{"compound": "NpCoF6", "space_group": "C2/m, No. 12", "method": "r2SCAN+U", "hole mass (normal to the bc plane) [m_e]": 28}
{"compound": "InCuI4", "space_group": "I-4, No. 82", "method": "r2SCAN+rVV10 shifted to the HSE06 gap", "calculated onset above band gap [eV]": 0.04, "onset of direct absorption at 10 per μm [eV]": 2.87, "direct absorption at 589 nm [per μm]": 0.00, "efficiency of an ideal solar cell 0.5 μm thick by direct absorption [%]": 13.2}
{"compound": "GaPtMg2Ba", "space_group": "I4mm, No. 107", "method": "r²SCAN", "colour CIELAB (L*)": 82, "colour CIELAB (a*)": 3, "colour CIELAB (b*)": 7, "colour CIELAB (C*)": 7}
{"compound": "U2AgTl3Se6", "space_group": "C2/m, No. 12", "method": "r2SCAN+rVV10", "volume [Å³ per atom]": 28.3}
{"compound": "GdNaRb2F6", "space_group": "Fm-3m, No. 225", "method": "r²SCAN", "calculated band gap [eV]": 6.29}
{"compound": "CaLaSi2", "space_group": "Cmcm", "method": "r²SCAN", "remark": "metallic, and in good metals electrons carry most of the heat", "electronic thermal conductivity by Wiedemann Franz at 300 K [W/(m K)]": 15, "bulk over shear modulus": 1.37, "longitudinal sound speed [km/s]": 5.36, "transverse sound speed [km/s]": 3.26, "mean sound speed [km/s]": 3.60, "Debye temperature [K]": 367, "minimum lattice thermal conductivity [W/(m K)]": 0.78}
{"compound": "LaSiAs3", "space_group": "Pbca, No. 61", "method": "HSE06", "calculated band gap [eV]": 0.00}
{"compound": "dilithium tungstate(IV)", "method": "r²SCAN", "shear modulus [GPa]": 31.1, "Young's modulus [GPa]": 82.5, "Poisson ratio": 0.33, "density [g/cm³]": 6.04, "hydrostatic bulk modulus [GPa]": 78.7, "universal anisotropy index": 3.0}
{"compound": "NpCe2Na3Te6", "space_group": "C2/m, No. 12", "method": "r2SCAN+rVV10 shifted to the HSE06 gap", "refractive index at 589 nm (perpendicular to the ab plane)": 2.55, "refractive index at 589 nm (along a)": 2.82, "refractive index at 589 nm (along b)": 2.89}
{"compound": "GaZnSr", "space_group": "C2/m, No. 12", "method": "r²SCAN", "mean Bader basin volume (Sr) [Å³]": 19.9, "mean Bader basin volume (Zn) [Å³]": 23.9, "mean Bader basin volume (Ga) [Å³]": 26.8}
{"compound": "AgPdTiHf", "space_group": "P4mm, No. 99", "method": "r²SCAN", "resistivity times mean free path along worst axis [×10⁻¹⁶ Ω m²]": 20.3}
{"compound": "AlGaRh2Mg4", "space_group": "P-6m2, No. 187", "method": "r²SCAN", "electrons per atom (filled shells, Al 3p)": 2.7, "band centre from the Fermi level (filled shells, Al 3p) [eV]": -2.82}
{"compound": "Ti6C2ON3", "space_group": "C2/m, No. 12", "method": "r²SCAN", "interband ε2 (3 eV)": 5.4, "interband ε2 (5 eV)": 9.5}
{"compound": "ZnNi2Th", "space_group": "R-3m, No. 166", "method": "r²SCAN", "states at Fermi level with spin-orbit coupling [per eV per atom]": 0.49}
{"compound": "Pb(SeH)Br", "space_group": "C2/m", "method": "r2SCAN+rVV10", "energy above hull [meV/atom]": 27, "cohesive energy [eV/atom]": 2.95, "density [g/cm³]": 6.00, "formation energy with spin-orbit coupling [eV/atom]": -0.483}
{"compound": "ZrGaTe", "space_group": "P4/nmm, No. 129", "method": "r²SCAN", "states at Fermi level with spin-orbit coupling [per eV per atom]": 0.42}
{"compound": "Ni4Sc5Ge4Si2", "space_group": "Immm, No. 71", "method": "r²SCAN", "plasma frequency [eV]": 2.01, "rms Fermi velocity [×10⁵ m/s]": 2.77, "resistivity times mean free path [×10⁻¹⁶ Ω m²]": 38.5, "lowest plasma frequency [eV]": 1.51, "highest plasma frequency [eV]": 2.60, "resistivity times mean free path along best axis [×10⁻¹⁶ Ω m²]": 25.5}
{"compound": "Mg2Sc5", "space_group": "I4/mmm, No. 139", "method": "r²SCAN", "mean Bader basin volume (Sc) [Å³]": 22.2, "mean Bader basin volume (Mg) [Å³]": 25.7}
{"compound": "SnNi2Ce2", "space_group": "Immm, No. 71", "method": "r²SCAN", "calculated band gap [eV]": 0.00}
{"compound": "Y3As2", "space_group": "P-3m1", "method": "r2SCAN+rVV10", "unscreened plasma energy of free electrons [eV]": 2.61, "least unscreened plasma energy over polarisations [eV]": 1.27, "lowest plasmon [eV]": 14.70, "sunlight absorbed by an opaque piece [%]": 58, "daylight through a 10 nm film [%]": 54, "width of hyperbolic range [eV]": 0.17}
{"compound": "InAuZr2", "space_group": "P4/mmm, No. 123", "method": "r²SCAN", "elastic constant (C11) [GPa]": 146, "elastic constant (C12) [GPa]": 98.0, "elastic constant (C13) [GPa]": 99.7, "elastic constant (C33) [GPa]": 168, "elastic constant (C44) [GPa]": 79.1, "elastic constant (C66) [GPa]": 41.0}
{"compound": "TaW2Mo3", "space_group": "P4/mmm", "method": "r²SCAN", "plasma frequency [eV]": 6.77, "rms Fermi velocity [×10⁵ m/s]": 8.10, "resistivity times mean free path [×10⁻¹⁶ Ω m²]": 9.09, "lowest plasma frequency [eV]": 6.46, "highest plasma frequency [eV]": 6.92, "resistivity times mean free path along best axis [×10⁻¹⁶ Ω m²]": 8.93}
{"compound": "In4SnBi", "space_group": "Pmmn", "method": "r²SCAN", "electrons per atom (filled shells, In 5s)": 1.4, "band centre from the Fermi level (filled shells, In 5s) [eV]": -4.40, "electrons per atom (filled shells, In 5p)": 1.6, "band centre from the Fermi level (filled shells, In 5p) [eV]": -3.68, "electrons per atom (filled shells, Sn 5s)": 1.5, "band centre from the Fermi level (filled shells, Sn 5s) [eV]": -6.59}
{"compound": "Cu5SbCl12", "space_group": "C2/m, No. 12", "method": "r2SCAN+rVV10", "net moment [μB per atom]": 0.00}